First-principles data

β-trisilicon tetranitride, hydrogen–phosphorus complex (H_i–P_Si), charge +1, spin 1/2, about C1 symmetry, nucleus: N with 3 Si at 1.73 to 1.75 Å, 2.41 Å from the atom with the most spin; PBEsol on HSE06 geometries (remark: this charge is never the stable one); ¹⁴N Fermi contact hyperfine constant 4.60 MHz; ¹⁴N anisotropic hyperfine constant b (A∥ = a + 2b) 3.06 MHz; quadrupolar coupling constant CQ for nitrogen-14 -2.13 MHz; net unpaired spin inside the atomic Voronoi polyhedron 0.053 electrons